DFT results

LAK on r2SCAN geometries predicts that an O atom (neighbours Ga at 1.87 Å (which has 4 O), Zn at 1.93 Å (4 O), Zn at 2.06 Å (4 O), Zn at 2.20 Å (4 O); 2.64 Å from the defect) at an O vacancy (charge +1; the missing O was bonded to 1 In, 1 Ga and 2 Zn; nearest metals Zn at 1.9 Å, Ga at 2.0 Å, In at 2.5 Å, Zn at 2.9 Å and Ga at 3.7 Å) in amorphous InGaZnO4 quenched at 3 K/ps (remark: a learned potential made the glass; this form is never the stable one in HSE06) has a net s spin on the atom (in its PAW sphere) of 0.007 electrons and a net p spin on the atom (in its PAW sphere) of 0.056 electrons.